Computed values

WC run on orthorhombic BaInSb (No. 62), (001) slab, 9.9 Å film (remark: doubtful: it includes the strain energy of another functional's geometry) finished: surface energy per unit area = 0.49 J/m²